KNi3In4 (space group R-3m) by r2SCAN+rVV10 → theoretical energy gap 0.0 eV
La3ScO6 (space group R-3), (21-34) surface by r²SCAN → IE (semilocal DFT) 4.73 eV, electron affinity χ from a semilocal functional 0.22 eV
Hg₃AsS₄Cl (space group P6₃mc) by r2SCAN+rVV10 → elastic shear modulus 17 GPa, Young modulus 44 GPa
NiRu₃ (space group P6₃/mmc) by r²SCAN → net magnetic moment μ 0.0 Bohr magnetons per atom
WCd₇As₁₆(1 0 1) slab (space group I222) by r2SCAN+rVV10 → surface energy 0.6 J/m2
Li4CdTe3 (space group C2221) by r2SCAN+rVV10 → formation enthalpy -1.0 eV atom⁻¹
Li₄MoO₅ (space group P1̄), ion: O, by: vacancy, directions: 1 by a search for hops corrected in HSE06 (with a learned potential, which alone relaxed some or all structures) (remark: here with no correction for the supercell's size) → HSE06 migration energy for vacancy-mediated O diffusion along the most favorable pathway 1.92 eV
beta-WO₃ (space group Pbcn) by HSEsol → formation enthalpy -2.2 eV atom⁻¹; vs measured: WO3 (yellow, P21/c): formation enthalpy = -200.8 kcal/mol (298 K)
alpha-Na₂MoO₄ by r2SCAN+U → theoretical minimum direct band gap 4.89 eV; vs measured: optical gap = 4.57 eV (absorption edge from [F(R)hv]^2 plot, UV-Vis diffuse reflectance)
W₂₆C₂₇(112̄0) slab (space group P6̄m2) by r²SCAN → surface energy 3.7 J/m2
LiBa35O36 (space group P3m1) by r2SCAN0 → cell volume per atom 20 Å³/atom
Ba₂OTe (space group P4/nmm) by r²SCAN → theoretical density 5.37 g/cc, E_hull (compound itself excluded from the hull) -46 meV atom⁻¹, crystal binding energy relative to isolated atoms 4.78 eV atom⁻¹